PbPtS2 (Cmc21)
functional: r²SCAN
net moment: 0.00 μB/atom